First-principles data

Task: estimate the GLLB-SC result for an isolated sheet of SnBa2GeS4.
Answer: mean electron effective mass 0.35 m_e

Task: estimate the DFT-PBEsol result for Sr2SbCl [P3m1, No. 156].
Answer: mean electron effective mass 0.28 m_e

Q: What does DFT (LDA) give for Pb2ZnI6 [P3m1]?
A: The mean electron effective mass is 0.55 m_e.

Task: estimate the LAK result for SnTiBa2O6 [Fm-3m, No. 225] (remark: doubtful).
Answer: mean electron effective mass 0.83 m_e

Q: What does DFT (LDA) give for Bi2Sr2Se5 [P-3m1, No. 164]?
A: The mean electron effective mass is 0.17 m_e.

Task: estimate the PBE+D3 result for montroydite (HgO) (+2.25% [001]/[100] shear strain) (remark: doubtful).
Answer: mean electron effective mass 1.26 m_e

Q: What does SCAN give for orthorhombic PbCl2 ((010) plane strained biaxially by +2.25%) (remark: doubtful)?
A: The mean electron effective mass is 0.93 m_e.

Task: estimate the DFT-PBEsol result for Sn2S3Se [Ima2, No. 46] ((001) plane strained biaxially by +1%).
Answer: mean electron effective mass 0.38 m_e

Q: What does LAK give for alpha-Sr3P2O8 (uniaxial [11-20] strain of +1%)?
A: The mean electron effective mass is 0.46 m_e.

Q: What does DFT-PBEsol give for ZrHfCaBaO6 [F-43m, No. 216] (in the unit cell of SrCaHfZrO6)?
A: The mean electron effective mass is 0.48 m_e.

Q: What does GFN1-xTB (tight binding) give for W3SnS7Se [P3m1]?
A: The mean electron effective mass is 1.20 m_e.

Q: What does DFT-PBE give for MgPbSSe [P3m1, No. 156]?
A: The mean electron effective mass is 0.75 m_e.

Q: What does DFT (LDA) give for an isolated sheet of Pb4SSeTe2?
A: The mean electron effective mass is 3.16 m_e.

Task: estimate the RPBE result for Sn3Ge2SiN8 [Pm].
Answer: mean electron effective mass 0.20 m_e

Task: estimate the DFT (r2SCAN) result for Zn5HgSTe5 [P3m1, No. 156] (remark: doubtful: the gap is so narrow that the bands may be inverted).
Answer: mean electron effective mass 0.11 m_e

Task: estimate the DFT (LDA) result for matlockite-type BiOI.
Answer: mean electron effective mass 0.26 m_e